{"formula": "β-Si3N4(0001) with 6.0 NH2 and 6.0 NH per nm², after adsorbing 4.0 HCl per nm²", "case": "1.50 nm² cell", "xc": "r2SCAN+rVV10", "change in vacuum level on surface modification, aligned to the potential in the slab interior [eV]": 1.94}
{"formula": "wurtzite GaN doped with 16.7% La on the cation sites", "case": "(0001) film, +3% epitaxial strain, one Ga₄₀La₈N₄₈ SQS supercell", "xc": "r²SCAN", "remark": "not checked against measurements", "a-axis lattice constant [Å]": 3.421, "c-axis lattice parameter [Å]": 5.236}
{"formula": "a-InGaZnO₄", "case": "O atom (bonded to 1 In and 2 Ga; 2.57 Å from the defect) at interstitial H (charge -1; as H on metal; nearest metals Zn at 1.7 Å, Ga at 1.7 Å, Zn at 2.7 Å, Ga at 3.2 Å and Ga at 3.2 Å)", "xc": "r²SCAN", "remark": "not checked against measurements; a learned potential made the glass; usually not the lowest form at this charge; without the cell's charged background, about 0.2 eV higher per unit of positive charge; with the core hole its sign may differ", "O 1s XPS binding energy shift (initial-state approximation) referenced to the mean of all O sites in the defect-free film [eV]": -0.33, "initial-state O 1s core-level binding energy shift relative to the same atom in the defect-free structure [eV]": -0.42}
{"formula": "gas-phase ion-pair formation e⁻ + ZnEt2(NCMe) → ZnEt(NCMe)⁺ + C2H5⁻ + e⁻", "case": "NCMe: acetonitrile", "xc": "B2GP-PLYP-D3(BJ)//ωB97X-D3(BJ)", "remark": "not checked against measurements", "Eth (thermochemical, 0 K) [eV]": 7.88}
{"formula": "amorphous oxide with a metal composition of In:Ga:Zn = 4:2:3", "case": "O atom (bonded to 1 In and 2 Ga; 3.25 Å from the defect) at interstitial H (charge -1; as a hydroxyl; nearest metals Zn at 2.5 Å, In at 2.7 Å, In at 2.7 Å, In at 2.9 Å and Ga at 3.1 Å)", "xc": "LAK on r2SCAN geometries", "remark": "such values missed their lab check; a learned potential made the glass; it may ionize in a larger cell; metals trap two of the electrons, and in HSE06 such forms are almost never as stable as charge +1", "¹⁷O quadrupolar coupling constant C_Q [MHz]": 5.13}
{"formula": "H interstitial in 1:1:4 (In:Ga:Zn) amorphous In-Ga-Zn oxide", "case": "realization no. 3 of the 156-atom cell, electron chemical potential at the CBM, atomic reference ½H₂", "xc": "HSE06 (relaxed in HSE06)", "remark": "a learned potential made the glass; not checked against measurements", "E_form (q = +1, most stable site) [eV]": -0.90, "lowest formation energy over sites at charge -1, considering only hydride configurations at -1 [eV]": 0.63, "energy of formation at the most favourable site as a hydroxyl group with two neighbouring trapped electrons (charge -1) [eV]": 0.46}
{"formula": "gaseous Rh(SiH3)(CO)2⁻", "case": "doublet, anion of: dicarbonyl(silyl)rhodium", "xc": "ωB97X-D3(BJ)", "Rh-Si internuclear distance [Å]": 2.291, "center–ligand internuclear distance R(Rh–C) [Å]": 1.891, "θ_C-Rh-C [deg]": 168, "smallest C–Rh–Si bond angle [deg]": 89, "widest angle at rhodium between Rh–C and Rh–Si bonds [deg]": 90}
{"formula": "wurtzite AlN doped with 41.7% Lu on the cation sites", "case": "stress-free, Al₂₈Lu₂₀N₄₈ SQS supercell, one configuration", "xc": "GGA-PBEsol", "clamped static relative permittivity perpendicular to the c axis": 10.12, "static relative permittivity εr along c at constant strain": 13.30}